Simulation summary

Compound  Symmetry  Case  Theory  Result
ScMnSb  P-62m  -  DFT (r2SCAN)  ρ 6.10 g/cc; energy relative to competing phases 77 meV per atom; cohesive energy Ec 3.94 eV/atom; N(EF) 0.41 per eV per atom
orthorhombic MnV₂O₅  Cmcm  -  DFT (r2SCAN)  ρ 3.78 g/cc; energy relative to competing phases 28 meV per atom; cohesive energy Ec 5.83 eV/atom
CsNiMnF6  Imma  -  r2SCAN+U  ρ 4.31 g/cc
triclinic (H₃O)K₃(HSO₄)₄  P1  -  r2SCAN+rVV10  ρ 2.39 g/cc; energy relative to competing phases 11 meV per atom
Ga2CrS2Cl2  Cm  -  DFT (r2SCAN)  ρ 3.38 g/cc; energy relative to competing phases 10 meV per atom; cohesive energy Ec 3.56 eV/atom
triclinic AuTaCl₇  P1  without spin polarization  r2SCAN+D4  ρ 4.15 g/cc
hexagonal ReRuP  P6̄2m  -  DFT (r2SCAN)  ρ 13.30 g/cc; energy relative to competing phases 120 meV per atom; cohesive energy Ec 6.04 eV/atom; N(EF) 0.39 per eV per atom
orthorhombic Co₄Pt  Pnma  -  DFT (PBE)  ρ 11.98 g/cc; energy relative to competing phases 20 meV per atom; cohesive energy Ec 5.18 eV/atom; N(EF) 0.85 per eV per atom
Sr2MnO4  I4/mmm  -  r2SCAN+U  ρ 5.45 g/cc; energy relative to competing phases -6 meV per atom
Zr3MoO8  I-42m  -  DFT (r2SCAN)  ρ 6.23 g/cc; energy relative to competing phases 82 meV per atom; cohesive energy Ec 7.04 eV/atom
CoMnSe2  Cm  -  DFT (r2SCAN)  ρ 5.45 g/cc; energy relative to competing phases 64 meV per atom; cohesive energy Ec 3.81 eV/atom; N(EF) 0.20 per eV per atom
TmMoO4Cl  C2/m  -  DFT (r2SCAN)  ρ 5.19 g/cc; energy relative to competing phases -25 meV per atom
Rb3Mn4Fe2Sb6  C2/m  -  DFT (r2SCAN)  ρ 4.99 g/cc; cohesive energy Ec 2.98 eV/atom; N(EF) 0.615 per eV per atom
tetragonal rubidium tetrachloroplatinate  P4/mmm  -  r2SCAN+rVV10  ρ 3.87 g/cc; energy relative to competing phases 28 meV per atom; cohesive energy Ec 3.49 eV/atom
Li2MgSn  Fm-3m  -  DFT (r2SCAN)  ρ 3.55 g/cc; cohesive energy Ec 2.38 eV/atom; N(EF) 0.201 per eV per atom
monoclinic TaSiI₃Cl₅  Pm  -  r2SCAN+rVV10  ρ 3.73 g/cc; energy relative to competing phases 36 meV per atom; cohesive energy Ec 3.54 eV/atom